Calculated properties

| Crystal | Space group | System | Functional | Remark | Result |
|---|---|---|---|---|---|
| Si | Fd-3m | Pt on Si's site at the perfect 60° dislocation, Burgers vector 1/2⟨110⟩, line along ⟨110⟩, glide plane (111), core structure: glide set, with a 5/7 ring and its core atoms paired along the line, one defect per 15.4 Å of line | HSE06 on r²SCAN geometries | the same calculation in r2SCAN missed its lab check | defect–dislocation binding energy at EF = EV + 0.23 eV, positive for attraction 1.70 eV; defect–dislocation binding energy at EF = EV + 0.73 eV, positive for attraction 1.82 eV |
| first activated complex in the rupture of the Si-N bond of the SiCN model cluster Si(CH3)(NH2)2-NHSiH3 by the combined action of HF and H3O⁺ in aqueous medium | - | 3 further explicit waters, etchant at 1 mol/L, its parts already together, associative path; at this point: Si-F forms | ωB97M-V/SMD//B3LYP-D4 | - | bond order (Wiberg) of the Si–N linkage to the departing fragment 0.92; partial charge on the central Si from IAO population analysis 1.71 e; q_IAO(leaving N) -1.15 e; Wiberg bond order of the Si–F bond being formed 0.12 |
| gaseous Fe(allyl) | - | name: (allyl)iron | r²SCAN-D4//ωB97X-D3(BJ) | not checked against measurements | anion vertical electron detachment energy (VEDE) 1.10 eV |
| Ru(Me-amd)2 adsorbed on Ru(0001) | - | Me-amd: N,N'-dimethylacetamidinate | optB88-vdW//rev-vdW-DF2 | the same calculation in rev-vdW-DF2 missed its lab check | formation energy taking Ru(s), CH4(g), NH3(g) and H2(g) as the reference states 6.36 eV |
| bare C54-TiSi2(001) | - | reaction HfCl4 → HfCl3* + Cl* at a full inhibitor layer of aniline (bound by aniline → C6H6N* + H*; 4.5 per nm²), less one molecule per cell,, 1.57 nm² cell | r²SCAN+rVV10 | not checked against measurements; from a constrained structure, not a true saddle; the inhibitors move aside, over an unknown barrier; the slab has a lower form; the top may be a constrained point on the way into the layer | ETS relative to the separated reactants 0.11 eV; shift of the transition-state energy by the inhibitor, inhibited less uninhibited surface, each at its best site 3.50 eV |
| amorphous Si3N4 with 4.3×10¹⁴ cm⁻² NH2 and 4.3×10¹⁴ cm⁻² NH | - | bis(ethylcyclopentadienyl)ruthenium adsorbed on a full inhibitor layer of butyltrihydroxysilane (bound by Si(nBu)(OH)3 + NH2* → SiC4H11O3* + NH3; 3.4 per nm²), 1.16 nm² surface unit cell, gas-phase pressure of 10 Pa | transition-state theory on optB88-vdW//r²SCAN+rVV10 | not checked against measurements; one patch of a glass that a learned potential made; the slab has a lower form; with estimated vibrations | log10 θeq of the intact molecule at 250 °C, neglecting reactions -3.2 |
| SiO2 on Si0.5Ge0.5(001) strained to Si | - | Si atom (bonded to 1 H at 1.46 Å, 1 O at 1.64 Å, 1 Si at 2.34 Å and 1 Ge at 2.36 Å; 0.7 Å into the Si0.5Ge0.5 from the interface) in a stack | PBEsol ΔSCF on HSE06 geometries | atoms' shifts narrowly missed their lab check; one small model of the interface; the alloy is an ordered stand-in; the frozen core made Si's shifts 12% too large in test molecules | silicon 2p binding energy minus its average over the interior of the Si0.5Ge0.5 0.78 eV; initial-state shift ΔEB of the Si 2p level relative to its mean in the interior of the Si0.5Ge0.5 0.19 eV; final-state contribution to the Si 2p core-level shift relative to the mean line inside the Si0.5Ge0.5 0.59 eV |
| MoO(OH)(ads) on Mo(110) | - | - | rev-vdW-DF2 | - | Bader net charge Q_ads -1.13 e; adsorption-induced work function shift Δφ for a surface area of 1.12 nm² per adsorbate -0.44 eV; highest harmonic vibrational frequency of the adsorbate 3642 cm^-1 |
| the reaction CH4* → CH3* + H* on Si-terminated Mo5Si3(110) | - | - | harmonic transition-state theory on RPBE//rev-vdW-DF2 | - | log10 of the forward rate coefficient in s⁻¹ at 200 °C -4.3; log10 of the forward rate coefficient in s⁻¹ at 300 °C -2.0; log10 of the forward rate coefficient in s⁻¹ at 400 °C -0.3; log₁₀(k_−1/s⁻¹), reverse step, per site with θ = 1 for each reacting adsorbate, T = 300 °C 1.6; log10 of the reaction probability per gas-surface collision at 300 °C -15.0 |
| amorphous SiO2 with 4.1 OH per nm² | - | reaction O-H* + Sn(NMe2)4 → O-Sn(NMe2)3* + HNMe2 (first ligand exchange), 1.45 nm² cell | HSE06-D3(BJ)//r²SCAN+rVV10 | r2SCAN+rVV10 missed its lab check on barriers; no saddle was found; one patch of a glass that a learned potential made; the barrier from the intact adsorbed state is unknown | maximum uphill energy along the full pathway through desorption, from any state to any later one 0.34 eV |
| w-AlN | - | substitutional phosphorus impurity at the aluminum site (PAl), N_defect = 1E+20 cm-3, zero defect charge | PBEsol (partly with r²SCAN force constants) + T-matrix and Boltzmann transport | the same calculation in r2SCAN missed its lab check | average defect scattering rate of 2 THz phonons from mass contrast alone 0.0030 ns⁻¹; average defect scattering rate of 3 THz phonons from mass contrast alone 0.016 ns⁻¹; average defect scattering rate of 4 THz phonons from mass contrast alone 0.057 ns⁻¹; average defect scattering rate of 6 THz phonons from mass contrast alone 0.50 ns⁻¹; average defect scattering rate of 8 THz phonons from mass contrast alone 2.2 ns⁻¹; average defect scattering rate of 12 THz phonons from mass contrast alone 2.6 ns⁻¹ |
| Pca2₁ ZrO2 with Y on 6.25% and Nb on 6.25% of the cation sites | - | (001) thin film, in-plane biaxial strain -2%, one Zr28Y2Nb2O64 quasirandom supercell, homogeneous ferroelectric switching along the polar/spacer layer-exchange path | r²SCAN+rVV10 | not checked against measurements | barrier height for polarization switching 38.8 meV per formula unit; end-point energy difference of the switching path (final minus initial) at fixed dopant arrangement -1.6 meV per formula unit; Ps along c (ΔP/2) 60.2 μC/cm² |
| InGaZnO4 (amorphous, low density, 5.24 g/cm³) | - | O atom (bonded to 1 In, 1 Ga and 1 Zn at 1.82 to 2.02 Å), defect-free quenched configuration #5 | LAK on r²SCAN geometries | such values missed their lab check; a learned potential made the glass | C_Q(¹⁷O) 4.93 MHz |
| electron-attachment-induced dissociation of vapor-phase CH2=CF into C2HF⁻ and neutral H | - | parent molecule: 1-fluorovinyl radical | CCSD(T)//ωB97X-D3(BJ) | not checked against measurements | thermodynamic threshold (T = 0 K) 2.39 eV |
| β-ZrF4(100) | - | reaction Zr(OCH3)* + F* + CH3OH(g) → Zr(OCH3)2* + HF(g) at a top Zr atom (originally bonded to 6 F), 1.54 nm² cell | ωB97M-V//r²SCAN+rVV10 | not checked against measurements; a state may be metastable | energy change on ligand uptake 0.27 eV |
| Al2O3 on InGaZnO4 (both amorphous) | - | Al atom (bonded to 3 O at 1.73 to 1.75 Å and 1 N at 1.91 Å; bonded to the added N; 3.8 Å into the amorphous Al2O3 from the interface) at an O vacancy with added N (charge +2; spin moment 1 μB; 2.5 Å into the amorphous Al2O3 from the interface) in a stack | HSE | one small model of the interface; includes a wider rearrangement of the stack; atoms move off their sites | aluminum partial atomic charge (IAO scheme, ground state) 1.32 e |
| amorphous In-Ga-Zn oxide (In:Ga:Zn = 2:1:1) | - | In atom (with a share of the trapped electrons; neighbours O at 2.16, 2.18, 2.22 and 2.26 Å; nearest metal In at 2.80 Å; 3.87 Å from the defect) at interstitial H (charge -1; as a hydroxyl; nearest metals In at 2.6 Å, In at 2.7 Å, Zn at 2.8 Å, Ga at 2.8 Å and Zn at 3.2 Å) | HSE06 on r²SCAN geometries | such values missed their lab check, which had only other elements; a learned potential made the glass; it may ionize in a larger cell; metals trap two of the electrons, and in HSE06 such forms are almost never as stable as charge +1 | C_Q(¹¹⁵In) -308 MHz; quadrupolar asymmetry 0.79 |
| gas-phase reaction ZnCl(OtBu) → ZnCl(OH) + Me2C=CH2 | - | - | ωB97M(2)//PBE0-D3(BJ) | not checked against measurements | ΔH‡ (298 K), one step 242.6 kJ/mol |
| the gas-phase reaction ZnH(SiH3) → Zn(SiH3) + H | - | - | PBE0-D3(BJ) | - | bond dissociation enthalpy at 298 K 302.7 kJ/mol; entropy of reaction at 298 K and 1 bar 119 J/(mol K) |
| F-doped silicon oxide (SiOF) with 7 at.% F (amorphous Si36F8O68 model) | - | one NH3 molecule | transition-state theory on rev-vdW-DF2 on r²SCAN+rVV10 geometries | not checked against measurements; the glass is a bond-switching model; uncertain by an order of magnitude or more; a real film may be far more permeable; in some cells a lower path may be missing | log10 permeability in mol/(m s Pa) at 200 °C (dilute-gas limit, median of 5 cells) -19.5; log10 permeability in mol/(m s Pa) at 400 °C (dilute-gas limit, median of 5 cells) -18.4; log10 permeability in mol/(m s Pa) at 900 °C (dilute-gas limit, median of 5 cells) -17.1 |
| reaction of MoF6 with H2O2 to form Mo(OOH)F5 and HF in the gas phase | - | - | PW6B95-D3(BJ)//ωB97X-D3(BJ) | the same calculation in ωB97M-V missed its lab check on activation energies | singlet TS enthalpy relative to isolated reactants (T = 298 K) 49.0 kJ/mol |
| the reaction CNH* → CN* + H* on Si-terminated hexagonal MoSi2(10-11) | - | - | r²SCAN+rVV10//rev-vdW-DF2 | not checked against measurements; the surface itself rearranges | reaction energy at infinite separation of the adsorbed species -0.06 eV |
| amorphous In-Ga-Zn oxide (In:Ga:Zn = 3:2:1) | - | hydroxyl's O at interstitial H (charge -1; with two electrons trapped on metals) | LAK ΔSCF on r²SCAN geometries | a learned potential made the glass; without the cell's charged background, about 0.2 eV higher per unit of positive charge; some sites may ionize in a larger cell; some sites include a lasting rearrangement of the glass; most sites are probably less stable than at charge +1 | site-averaged O 1s CLS (8 sites, site BE minus mean O BE in the defect-free film) 1.09 eV; O 1s core-level binding energy shift relative to the O average in the defect-free film (minimum over 8 sites) 0.54 eV; O 1s BE shift vs. the defect-free film's O mean (highest of 8 sites) 1.41 eV |
| SrAu2Sn2 | P4/nmm | r2SCAN structure | PBEsol + Boltzmann transport with a constant mean free path | the same calculation in r2SCAN missed its lab check | ordinary Hall effect (OHE) coefficient in a weak a-axis magnetic field at 295 K (negative for electrons) 4.81 ×10⁻¹⁰ m³/C; ordinary part of the weak-field Hall coefficient at 295 K for H//c (RH < 0 if electron-like) -1.64 ×10⁻¹⁰ m³/C; ordinary ⟨RH⟩ (295 K, B → 0, orientation average) 2.66 ×10⁻¹⁰ m³/C |
| m-ZrO2 | - | substitutional chlorine impurity at the oxygen site (ClO), charge +2, spin 1/2, on the O site with 3 Zr at a mean 2.09 Å, about C1 symmetry, nucleus: Zr with 7 O at 2.06 to 2.30 Å and 1 Cl at 2.95 Å, 2.19 Å from the atom with the most spin | HSE | this charge is never the stable one; the isotropic part lacks core polarization | axial hyperfine parameter b of ⁹¹Zr (defined by A∥ = a + 2b) 0.36 MHz |
| ligand exchange [Cd(H2O)7]²⁺ + C3H3N2⁻ ⇄ [Cd(C3H3N2)(H2O)5]⁺ + 2 H2O in aqueous medium | - | ligand, in any protonation state: pyrazole | PBE0-D3(BJ)/SMD//B3LYP-D4 with 12 explicit outer waters | the same calculation in ωB97M-V/SMD missed its lab check; the method's mean absolute error on like measurements is 2.2 log units | base-10 logarithm of the binding constant K at 25 °C 8.4 |
| pair of neutral S and Au atoms in vacuum | - | lowest state identified, atoms colliding head-on, vs. initial relative kinetic energy | scalar-relativistic MP2 | not checked against measurements | distance of closest approach at 1000 eV 0.599 Å |
| Si3Ge (P-4m2) with Bi on 6.25% of the Ge sites (7.5×10²⁰ cm⁻³) | - | ordered alloy, periodic array of neutral dopants, at the undoped r2SCAN lattice, no spin-orbit coupling | LAK on r²SCAN geometries | not checked against measurements | Fermi energy measured from the bottom of the conduction band for rigid filling of the undoped host bands with as many electrons 0.365 eV; g(EF) of the undoped host in the rigid-band model at equal electron concentration 4.4e+21 per eV per cm³ |
| clean (100) surface of TiN | - | MoOCl4 adsorbed on a full inhibitor layer of butanethiol (bound by BuSH → C4H9S* + ½ H2; 5.6 per nm²), simulation cell cross-section 1.78 nm² | transition-state theory on optB88-vdW//r²SCAN+rVV10 | not checked against measurements; its electronic state is in doubt; the adsorbed precursor is ionized, so this holds only at about one per cell; the reference layer relaxed to a lower form; with estimated vibrations | Arrhenius parameter Ea of molecular desorption at 400 °C 1.05 eV; log10 of the molecular desorption rate constant in s⁻¹ at 250 °C 6.5; log10 of the molecular desorption rate constant in s⁻¹ at 400 °C 8.7; log10 of the molecular desorption rate constant in s⁻¹ at 550 °C 10.2 |
| Ir/Ir via interface, fcc (111) on both sides, with 12.1 Si atoms/nm² at the interface | - | layers listed bottom-up, with close-packed rows aligned and the two leads in twin orientation | r²SCAN | an idealized interface | Bader net charge per nm² of interface, Si 18.3 e/nm² |
| gas-phase dissociative electron attachment e⁻ + CHCl=CHCl → CHClCCl⁻ (as loosely held pieces) + H | - | parent molecule: (Z)-1,2-dichloroethylene | PBE0-D3(BJ)//ωB97X-D3(BJ) | not checked against measurements | thermodynamic threshold (T = 0 K) 1.84 eV |
| 3C-SiC | F-43m | vacancy of C, 3C polytype, charge +1, spin 1/2, about Cs symmetry, nucleus: Si with 4 C at 1.88 to 1.89 Å, 3.03 Å from the atom with the most spin, mean of 4 alike | DD-PBE0 on HSE06 geometries | the isotropic part lacks core polarization | isotropic hyperfine constant a(²⁹Si) -10.4 MHz; ²⁹Si dipolar hyperfine coupling T (A∥ = a_iso + 2T) -1.32 MHz |